formula & space group & system & functional & calculated band gap [eV] \\
\hline
potassium uranate (K2UO4) & I4/mmm, #139 & (001) slab, 13.2 Å film & HSEsol & 4.0 \\